Simulation summary

## Au3Ir4PtTi8Zn2 (Cmmm, No. 65)
r²SCAN results
crystal density: 12.25 g/cc
E_compound − E_competing phases: 54 meV atom⁻¹
atomization energy per atom: 5.39 eV per atom
electronic density of states at the Fermi level N(E_F): 0.79 per eV per atom

## Ca3Y2O6 (P-3m1)
r²SCAN results
K_0: 126 GPa